According to r²SCAN+rVV10, Ta(NtBu)(NEt2)3 adsorbed on amorphous Al2O3 with 7.2 F per nm² (molecular adsorbate, areal density 0.45 nm⁻²) (remark: one small patch, and a learned potential made the glass; the surface is metastable, as it has a lower form; a bond of the surface opens) has a shortest Ta_ads–F_surf bond distance of 2.28 Å, a shortest N_ads–Al_surf bond distance of 1.89 Å, a largest Δd(Ta-N) on adsorption of 0.344 Å and a largest Δd(C-N) on adsorption of 0.040 Å.